When Mg2Pt3Sn2 [R3m] is calculated with the RPA on formation and cohesion (on r²SCAN's orbitals), the cohesive energy E_coh from ACFDT-RPA is 4.44 eV/atom.